| Formula | Symmetry | Case | lab value | Functional | Remark | Result |
|---|---|---|---|---|---|---|
| zinc-blende cadmium monosulfide | F-43m | - | CdS (P63mc): electron mass 0.2 m_e (at Γ) | mBJ | - | mean electron effective mass 0.25 m_e |
| intermetallic EuCd<sub>2</sub> | Imma | - | - | N12 | - | calculated band gap 0.00 eV |
| intermetallic MgMn<sub>2</sub>Al<sub>5</sub> | I4/mmm | - | - | PBEsol+DMFT | - | largest lasting moment of a d shell in the paramagnet 2.153 μB; largest instantaneous moment of a d shell 2.697 μB |
| Ru6In5P | Immm | - | - | HSE06 hybrid DFT | - | formation energy -0.14 eV/atom |
| Hf3PdCoCuAl3 | P-6 | - | - | r2SCAN meta-GGA | - | density of states within about 0.2 eV of the Fermi level 0.340 states/eV per atom |
| C2H12F6N6Ti | C2/m | at 4 GPa | - | PET-OMat-S+D3(BJ) (machine-learned potential) | - | lowest optical phonon at the zone centre (negative if imaginary) 78.98 cm⁻¹ |
| Cl<sub>4</sub>KOOs | C2/m | +1.6% uniaxial strain along [010], other dimensions held | - | rev-vdW-DF2 | - | density of states within about 0.2 eV of the Fermi level 0.657 states/eV per atom; spin polarisation near the Fermi level -50.80 %; largest spin moment on one atom 0.567 μB; energy relative to the unstrained cell 3.658 meV/atom; uniaxial stress, positive in tension 3.519 GPa |
| C<sub>6</sub>Cl<sub>2</sub>N<sub>2</sub>S<sub>4</sub> | P2<sub>1</sub>/c | +1.2% biaxial strain in the (001) plane | - | DFT-LDA | - | hole mass (harmonic mean over directions) 3.425 m_e |
| tantalum tin telluride Ta<sub>2</sub>Sn<sub>3</sub>Te<sub>10</sub> | P-3m1 | +3% biaxial strain in the (0001) plane, other dimensions held | - | DFT-LDA | - | density of states within about 0.4 eV of the Fermi level 0.609 states/eV per atom |
| HNiSe2 | Pmn21 | - | - | rev-vdW-DF2 | - | density of states within about 0.2 eV of the Fermi level 0.284 states/eV per atom |
| Ge<sub>2</sub>SeTe | - | atomically thin sheet, -0.75% biaxial strain in its plane | - | HSE06 hybrid DFT | - | calculated band gap 1.22 eV |
| GeSe<sub>3</sub>Tl<sub>2</sub> | P-1 | - | band gap 1.7 eV (triclinic) | r2SCAN meta-GGA | - | calculated band gap 1.39 eV |
| Mn2Zr2CGe2 | I4/mmm | - | - | DFT (PBEsol) | - | density of states within about 0.2 eV of the Fermi level 0.638 states/eV per atom; spin polarisation near the Fermi level -12.73 %; largest spin moment on one atom 1.019 μB; magnetocrystalline anisotropy (positive for an easy axis) 0.032 meV/atom; magnetocrystalline anisotropy per volume (positive for an easy axis) 0.369 MJ/m³; orbital moment of the most magnetic element 0.014 μB |
| B20 manganese silicide | P2<sub>1</sub>3 | +0.5% uniaxial strain along [001] | - | PBEsol+DMFT | - | largest lasting moment of a d shell in the paramagnet 0.657 μB; largest instantaneous moment of a d shell 1.958 μB; mass enhancement of the quasiparticles 1.813 |
| WNi5Al4 | P4/mmm | -3% biaxial strain in the (001) plane | - | HSE06 hybrid DFT | - | volume 11.8 Å³/atom |
| intermetallic Fe<sub>2</sub>Pt<sub>3</sub>Pd<sub>2</sub> | C2/m | on the lattice of Fe2Pt3Ni2 | - | optPBE-vdW | - | net magnetic moment 0.96 μB/atom |
| KTaO3 | Cmmm | - | KTaO3 (Pm-3m): band gap 3.6 eV (n-type) | N12-SX | - | calculated band gap 3.87 eV |
| NpNi2Ge2 | P4/mmm | - | - | HSE06 hybrid DFT | doubtful: the result may owe much to the strain of another method's geometry | density of states within about 0.4 eV of the Fermi level 0.600 states/eV per atom |
| Eu<sub>4</sub>OSb<sub>2</sub> | I4/mmm | - | - | MACE-MPA-0 (machine-learned potential) | - | volume 29.0 Å³/atom |
| α-dimagnesium tricarbide | - | at 12 GPa | - | r2SCAN+rVV10 | - | calculated smallest direct gap 2.931 eV |
| Pb3O2Br2 | C2/m | - | - | DFT (PBEsol) | - | lowest optical phonon at the zone centre (negative if imaginary) -53.84 cm⁻¹; mean electronic relative permittivity 6.657; long-wavelength refractive index (mean over directions) 2.580 |
| intermetallic Co<sub>5</sub>In<sub>2</sub>Ni | R3m | - | - | DFT (PBEsol) | - | formation energy 0.38 eV/atom |
| Mg4Fe6MoO16 | Fmm2 | - | - | PBE+U | - | net magnetic moment 0.00 μB/atom |
| PdPt3Si4 | Cc | - | - | r2SCAN meta-GGA | - | calculated band gap 0.00 eV |